{"compound": "In₂Lu₄C₃At₆", "space_group": "C2/m", "method": "rev-vdW-DF2", "mixing energy relative to Lu₂CAt₂ and In₂CAt₂ in the P3̄m1 structure [meV atom⁻¹]": -6.200}